| formula | system | theory | remark | Bader charge of the reacting O atom at the transition state [e] | Bader charge of the reacting H atom at the transition state [e] | Bader charge of the reacting Ru atom at the transition state [e] | Bader charge of the reacting C atom at the transition state [e] |
|---|---|---|---|---|---|---|---|
| amorphous SiO2 with a methylated surface, used as a model of SiOCH, having 2.8 Si-CH3 and 1.4 OH per square nanometer | reaction O-H* + Ru(tmm)(CO)3 → O-Ru(CO)3(tmm·H)* (Ru(tmm)(CO)3 = tricarbonyl(trimethylenemethane)ruthenium) at a full inhibitor layer of HCOOH (bound by HCOOH + OH* → CHO2* + H2O; 1.4 per nm²), less one molecule per cell,, slab cell with a surface area of 1.45 nm² | r2SCAN+rVV10 | one patch of a glass that a learned potential made; the slab may have a lower form | -1.44 | 0.51 | 0.99 | -0.18 |